First-principles data

orthorhombic Sr₂GdO₄ (Pbam), neutral vacancy on the Gd sublattice, in the gadolinium-rich limit
functional: r2SCAN meta-GGA
formation enthalpy: 12.4 eV